bromine-terminated silicon (100) in the 2×1 reconstruction (one Br at each end of every dimer), one impact of a neutral 75 eV Ar atom, along the surface normal, aimed 0.1 Å off the outermost atom (Br), line of flight 0.10 Å from Br located 2.1 Å above the top and 0.70 Å from Si at the top, substrate at 0 K by PBEsol on r2SCAN geometries (remark: not checked against measurements; the slab is thin for this impact; not converged with the k-mesh; one trajectory, not a mean) → lasting change in total energy on going from the undisturbed target and free incident particle to the relaxed target plus any departed particles at rest 13.83 eV
β-Si$_3$N$_4$(0001) (clean, reconstructed surface), one impact of a neutral 25 eV C atom, impacting along the normal, with in-plane distances of 1.78 Å from N (0.8 Å below the surface top) and 0.46 Å from Si (1.9 Å below the surface top), at 0 K by r2SCAN+rVV10 on r2SCAN geometries (remark: not checked against measurements; one trajectory, not a mean) → post-impact energy change, relaxed slab holding the C plus departed species at rest, referenced to the pristine slab plus free projectile -5.94 eV
pristine W(100), one impact of a neutral 15 eV He atom, normal incidence, impact parameter 1.18 Å to a topmost W and 1.37 Å to a second W 1.5 Å below the top, T = 0 K by r²SCAN (remark: not checked against measurements; a longer run might end differently; one trajectory, not a mean; too near zero to tell its sign) → post-impact energy change, relaxed slab holding the He plus departed species at rest, referenced to the pristine slab plus free projectile 0.28 eV
amorphous SiO$_2$ bearing F, in a rearranged configuration, one impact of a neutral 5 eV O atom, impacting along the normal, with in-plane distances of 0.56 Å from F (1.4 Å below the surface top) and 0.92 Å from Si (2.3 Å below the surface top), at 0 K by r2SCAN+rVV10 on r2SCAN geometries (remark: not checked against measurements; one trajectory, not a mean; a learned potential made the glass) → post-impact energy change, relaxed slab holding the O plus departed species at rest, referenced to the pristine slab plus free projectile -0.29 eV
clean m-HfO$_2$(-111), one impact of a neutral 25 eV He atom, impacting along the normal, with in-plane distances of 0.80 Å from O (1.2 Å below the surface top) and 1.59 Å from Hf (1.2 Å below the surface top), at 0 K by r²SCAN (remark: not checked against measurements; one trajectory, not a mean) → post-impact energy change, relaxed slab holding the He plus departed species at rest, referenced to the pristine slab plus free projectile 1.12 eV
bare Si0.5Ge0.5(100), with buckled dimers (p(2×2)), one impact of a neutral 25 eV Ar atom, incident along the normal, aimed at a point 0.1 Å from the highest Si atom, on a line that passes 0.10 Å from Si 0.9 Å below the top and 1.97 Å from Ge 3.1 Å below the top, slab at 0 K by r2SCAN+rVV10 on r2SCAN geometries (remark: not checked against measurements; not converged with the k-mesh; one trajectory, not a mean) → lasting change in total energy on going from the undisturbed target and free incident particle to the relaxed target plus any departed particles at rest 6.11 eV
GaN(0001) covered with ¾ Cl per top-layer Ga, one impact of a neutral 25 eV Ar atom, normal incidence at 0 K, aimed 0.1 Å off the highest Ga, the path missing an Cl 1.8 Å above the top by 1.78 Å and a second Cl 1.8 Å above the top by 1.85 Å by PBEsol on r2SCAN geometries (remark: not checked against measurements; one trajectory, not a mean) → lasting change in total energy on going from the undisturbed target and free incident particle to the relaxed target plus any departed particles at rest 3.65 eV